When K4Li3Tl2Ga3F18 in P-3m1, no. 164 is calculated with r2SCAN meta-GGA, the bulk modulus is 52 GPa.
When Ta7B4C6 in C2/m (no spin) is calculated with r2SCAN meta-GGA, the enthalpy of formation is -0.58 eV per atom.
When ThMg2Si2 in P-3m1 is calculated with r2SCAN meta-GGA, the volume per atom is 23.7 Å3/atom.
We ran r²SCAN, without spin-orbit coupling, over all directions on AgAlO2 (silver aluminate) in P6_3/mmc, no. 194 and found that its electron effective mass m* is 0.54 m0.